ZrO2:Ga,Ta (12.5 and 12.5 cat%, respectively) in the monoclinic P21/c phase, σ = 0, single SQS configuration, Zr24Ga4Ta4O64; r2SCAN+rVV10 (remark: not checked against measurements); shortest axis of the pseudocubic unit cell: 5.086 Å; intermediate pseudocubic lattice parameter: 5.117 Å; maximum pseudocubic lattice parameter: 5.316 Å
silicon-doped tetragonal-phase ZrO2 (P42/nmc), doping level 6.25% of cation sites, σ = 0, single SQS configuration, Zr30Si2O64; LDA (remark: not checked against measurements); shortest axis of the pseudocubic unit cell: 5.014 Å; intermediate pseudocubic lattice parameter: 5.039 Å; maximum pseudocubic lattice parameter: 5.084 Å
Ba-doped monoclinic ZrO2 (P21/c) with Ba on 3.12% of cation sites and charge-compensating vacancies on 1.56% of O sites, on a (001) polar-phase template at 0% epitaxial strain, in its own energetically favored orientation, one Zr31BaO63 quasirandom configuration; r2SCAN+rVV10 (remark: not checked against measurements); shortest axis of the pseudocubic unit cell: 5.062 Å; intermediate pseudocubic lattice parameter: 5.284 Å; maximum pseudocubic lattice parameter: 5.291 Å
ZrO2:Y,Nb (3.12 and 3.12 cat%, respectively) in the monoclinic P21/c phase, σ = 0, single SQS configuration, Zr30YNbO64; PBEsol (remark: not checked against measurements); shortest axis of the pseudocubic unit cell: 5.131 Å; intermediate pseudocubic lattice parameter: 5.213 Å; maximum pseudocubic lattice parameter: 5.297 Å
Gd-doped monoclinic HfO2 (P21/c) with Gd on 12.5% of cation sites and charge-compensating vacancies on 3.12% of O sites, on a (001) polar-phase template at -2% epitaxial strain, in its own energetically favored orientation, one Hf28Gd4O62 quasirandom configuration; r2SCAN (remark: not checked against measurements); shortest axis of the pseudocubic unit cell: 4.976 Å; intermediate pseudocubic lattice parameter: 5.168 Å; maximum pseudocubic lattice parameter: 5.408 Å
antipolar Pbca phase of HfO2 with In and Nb substituted on 12.5% and 12.5% of the cation sites, respectively, σ = 0, single SQS configuration, Hf24In4Nb4O64; r2SCAN+rVV10 (remark: not checked against measurements); shortest axis of the pseudocubic unit cell: 4.984 Å; intermediate pseudocubic lattice parameter: 5.048 Å; maximum pseudocubic lattice parameter: 5.213 Å
(Y, Mo)-codoped t-ZrO2 (P42/nmc) with dopants on 12.5% and 6.25% of cation sites, respectively, σ = 0, single SQS configuration, Zr26Y4Mo2O64; HSE06 (remark: not checked against measurements; the tetragonal cell is distorted, and is tetragonal only on average); shortest axis of the pseudocubic unit cell: 5.108 Å; intermediate pseudocubic lattice parameter: 5.125 Å; maximum pseudocubic lattice parameter: 5.224 Å
HfO2 with the monoclinic P21/c structure and 6.25% cationic substitution by Si, on a (001) polar-phase template at +3% epitaxial strain, in its own energetically favored orientation, one Hf30Si2O64 quasirandom configuration; r2SCAN+rVV10 (remark: not checked against measurements); shortest axis of the pseudocubic unit cell: 5.060 Å; intermediate pseudocubic lattice parameter: 5.137 Å; maximum pseudocubic lattice parameter: 5.428 Å
charge-compensated Ga-doped tetragonal ZrO2 (P42/nmc) with Ga on 12.5% of cation sites and vacancies on 3.12% of O sites, σ = 0, single SQS configuration, Zr28Ga4O62; r2SCAN+rVV10 (remark: not checked against measurements; the tetragonal cell is distorted, and is tetragonal only on average); shortest axis of the pseudocubic unit cell: 5.061 Å; intermediate pseudocubic lattice parameter: 5.105 Å; maximum pseudocubic lattice parameter: 5.149 Å
P21/c Hf0.5Zr0.5O2 co-doped with 12.5% La and 6.25% Ce on the cation sublattice, charge-compensated by vacancies on 3.12% of O sites, σ = 0, single SQS configuration, Hf13Zr13La4Ce2O62; r2SCAN+rVV10 (remark: not checked against measurements); shortest axis of the pseudocubic unit cell: 5.214 Å; intermediate pseudocubic lattice parameter: 5.275 Å; maximum pseudocubic lattice parameter: 5.349 Å
tetragonal (P42/nmc) Hf0.5Zr0.5O2 with W on 12.5% of the cation sites and compensating vacancies on 6.25% of the cation sites, stress-free, one quasi-random Zr14Hf12W4O64 cell; LDA (remark: not checked against measurements; the tetragonal cell is distorted, and is tetragonal only on average); shortest axis of the pseudocubic unit cell: 5.012 Å; intermediate pseudocubic lattice parameter: 5.062 Å; maximum pseudocubic lattice parameter: 5.099 Å
charge-compensated Er-doped tetragonal HfO2 (P42/nmc) with Er on 18.8% of cation sites and vacancies on 4.69% of O sites, σ = 0, single SQS configuration, Hf26Er6O61; r2SCAN+rVV10 (remark: not checked against measurements; the tetragonal cell is distorted, and is tetragonal only on average; nearer to cubic than to tetragonal); shortest axis of the pseudocubic unit cell: 5.101 Å; intermediate pseudocubic lattice parameter: 5.112 Å; maximum pseudocubic lattice parameter: 5.131 Å
ZrO2 with the monoclinic P21/c structure and 6.25% cationic substitution by Ge, on a (001) polar-phase template at -2% epitaxial strain, in its own energetically favored orientation, one Zr30Ge2O64 quasirandom configuration; r2SCAN (remark: not checked against measurements); shortest axis of the pseudocubic unit cell: 4.952 Å; intermediate pseudocubic lattice parameter: 5.212 Å; maximum pseudocubic lattice parameter: 5.389 Å
monoclinic (P21/c) ZrO2, clamped to the polar phase's (101) plane at +2% biaxial strain, in its own lowest orientation; PBEsol (remark: not checked against measurements); shortest axis of the pseudocubic unit cell: 5.021 Å; intermediate pseudocubic lattice parameter: 5.113 Å; maximum pseudocubic lattice parameter: 5.152 Å
La-doped monoclinic Hf0.5Zr0.5O2 (P21/c) with La on 6.25% of cation sites and charge-compensating vacancies on 1.56% of O sites, on a (111) polar-phase template at -3% epitaxial strain, in its own energetically favored orientation, one Hf15Zr15La2O63 quasirandom configuration; r2SCAN+rVV10 (remark: not checked against measurements); shortest axis of the pseudocubic unit cell: 5.119 Å; intermediate pseudocubic lattice parameter: 5.146 Å; maximum pseudocubic lattice parameter: 5.236 Å
Hf0.5Zr0.5O2 with the monoclinic P21/c structure and 18.8% cationic substitution by Si, σ = 0, single SQS configuration, Hf13Zr13Si6O64; HSE06 (remark: not checked against measurements); shortest axis of the pseudocubic unit cell: 5.048 Å; intermediate pseudocubic lattice parameter: 5.056 Å; maximum pseudocubic lattice parameter: 5.342 Å
charge-compensated Sr-doped tetragonal ZrO2 (P42/nmc) with Sr on 3.12% of cation sites and vacancies on 1.56% of O sites, on a (001) polar-phase template at -2% epitaxial strain, in its own energetically favored orientation, one Zr31SrO63 quasirandom configuration; PBEsol (remark: not checked against measurements); shortest axis of the pseudocubic unit cell: 4.954 Å; intermediate pseudocubic lattice parameter: 5.161 Å; maximum pseudocubic lattice parameter: 5.202 Å
orthorhombic antipolar polymorph of HfO2 with Pbca symmetry, film constrained in plane to the (011) net of the polar phase, biaxially strained by 0%, in its own energetically favored orientation; r2SCAN+rVV10 (remark: not checked against measurements); shortest axis of the pseudocubic unit cell: 4.991 Å; intermediate pseudocubic lattice parameter: 5.049 Å; maximum pseudocubic lattice parameter: 5.231 Å
cerium-doped tetragonal-phase HfO2 (P42/nmc), doping level 6.25% of cation sites, on a (111) polar-phase template at -3% epitaxial strain, in its own energetically favored orientation, one Hf30Ce2O64 quasirandom configuration; r2SCAN+rVV10 (remark: not checked against measurements; the tetragonal cell is distorted, and is tetragonal only on average); shortest axis of the pseudocubic unit cell: 5.127 Å; intermediate pseudocubic lattice parameter: 5.135 Å; maximum pseudocubic lattice parameter: 5.267 Å
Fe-doped monoclinic ZrO2 (P21/c) with Fe on 18.8% of cation sites and charge-compensating vacancies on 4.69% of O sites, σ = 0, single SQS configuration, Zr26Fe6O61; HSE06 (remark: not checked against measurements; an electronic state is unsure); shortest axis of the pseudocubic unit cell: 5.138 Å; intermediate pseudocubic lattice parameter: 5.142 Å; maximum pseudocubic lattice parameter: 5.303 Å
vacancy-compensated antipolar Pbca-HfO2 (6.25 cation% Y, 3.12 cation% Si, 1.56% of O sites vacant), σ = 0, single SQS configuration, Hf29Y2SiO63; r2SCAN+rVV10 (remark: not checked against measurements); shortest axis of the pseudocubic unit cell: 5.014 Å; intermediate pseudocubic lattice parameter: 5.071 Å; maximum pseudocubic lattice parameter: 5.217 Å
Pca2₁ HfO2 with 3.12% Mg on cation sites, compensated by vacancies on 1.56% of O sites, on a (111) polar-phase template at 0% epitaxial strain, in its own energetically favored orientation, one Hf31MgO63 quasirandom configuration; r2SCAN+rVV10 (remark: not checked against measurements); shortest axis of the pseudocubic unit cell: 5.021 Å; intermediate pseudocubic lattice parameter: 5.052 Å; maximum pseudocubic lattice parameter: 5.225 Å
monoclinic (P21/c) Hf0.5Zr0.5O2 with La on 6.25% of the cation sites, Y on 6.25% of the cation sites and compensating vacancies on 3.12% of the O sites, stress-free, one quasi-random Hf14Zr14La2Y2O62 cell; r2SCAN+rVV10 (remark: not checked against measurements); shortest axis of the pseudocubic unit cell: 5.150 Å; intermediate pseudocubic lattice parameter: 5.244 Å; maximum pseudocubic lattice parameter: 5.304 Å
HfO2:Ba,Mo (6.25 and 6.25 cat%, respectively) in the monoclinic P21/c phase, σ = 0, single SQS configuration, Hf28Ba2Mo2O64; PBEsol (remark: not checked against measurements); shortest axis of the pseudocubic unit cell: 5.167 Å; intermediate pseudocubic lattice parameter: 5.176 Å; maximum pseudocubic lattice parameter: 5.377 Å
tetragonal (P42/nmc) ZrO2 with La on 12.5% of the cation sites and F on 6.25% of the anion sites, stress-free, one quasi-random Zr28La4O60F4 cell; r2SCAN (remark: not checked against measurements; the tetragonal cell is distorted, and is tetragonal only on average); shortest axis of the pseudocubic unit cell: 5.191 Å; intermediate pseudocubic lattice parameter: 5.192 Å; maximum pseudocubic lattice parameter: 5.281 Å
charge-compensated Ca-doped tetragonal HfO2 (P42/nmc) with Ca on 3.12% of cation sites and vacancies on 1.56% of O sites, on a (111) polar-phase template at -3% epitaxial strain, in its own energetically favored orientation, one Hf31CaO63 quasirandom configuration; PBEsol (remark: not checked against measurements; the tetragonal cell is distorted, and is tetragonal only on average); shortest axis of the pseudocubic unit cell: 5.111 Å; intermediate pseudocubic lattice parameter: 5.114 Å; maximum pseudocubic lattice parameter: 5.245 Å
Hf0.5Zr0.5O2:Ga,Ta (6.25 and 6.25 cat%, respectively) in the monoclinic P21/c phase, σ = 0, single SQS configuration, Hf14Zr14Ga2Ta2O64; r2SCAN+rVV10 (remark: not checked against measurements); shortest axis of the pseudocubic unit cell: 5.092 Å; intermediate pseudocubic lattice parameter: 5.159 Å; maximum pseudocubic lattice parameter: 5.287 Å
P42/nmc HfO2 containing 3.12 cation% Si and non-compensating O vacancies on 3.12% of the O sublattice, σ = 0, single SQS configuration, Hf31SiO62; r2SCAN+rVV10 (remark: not checked against measurements); shortest axis of the pseudocubic unit cell: 5.034 Å; intermediate pseudocubic lattice parameter: 5.036 Å; maximum pseudocubic lattice parameter: 5.151 Å
monoclinic (P21/c) HfO2 with Al on 12.5% of the cation sites and Ta on 12.5% of the cation sites, stress-free, one quasi-random Hf24Al4Ta4O64 cell; PBEsol (remark: not checked against measurements); shortest axis of the pseudocubic unit cell: 5.038 Å; intermediate pseudocubic lattice parameter: 5.074 Å; maximum pseudocubic lattice parameter: 5.263 Å
HfO2 with the monoclinic P21/c structure and 6.25% cationic substitution by Sn, σ = 0, single SQS configuration, Hf30Sn2O64; r2SCAN (remark: not checked against measurements); shortest axis of the pseudocubic unit cell: 5.115 Å; intermediate pseudocubic lattice parameter: 5.172 Å; maximum pseudocubic lattice parameter: 5.305 Å
antipolar Pbca phase of ZrO2 with Gd substituted on 6.25% of the cation sites and 1.56% of the O sites vacant for charge compensation, on a (111) polar-phase template at -3% epitaxial strain, in its own energetically favored orientation, one Zr30Gd2O63 quasirandom configuration; r2SCAN (remark: not checked against measurements); shortest axis of the pseudocubic unit cell: 5.030 Å; intermediate pseudocubic lattice parameter: 5.091 Å; maximum pseudocubic lattice parameter: 5.230 Å
Pca2₁ Hf0.5Zr0.5O2 with 6.25% Al on cation sites, compensated by vacancies on 1.56% of O sites, on a (111) polar-phase template at +1% epitaxial strain, in its own energetically favored orientation, one Hf15Zr15Al2O63 quasirandom configuration; r2SCAN+rVV10 (remark: not checked against measurements); shortest axis of the pseudocubic unit cell: 5.032 Å; intermediate pseudocubic lattice parameter: 5.060 Å; maximum pseudocubic lattice parameter: 5.269 Å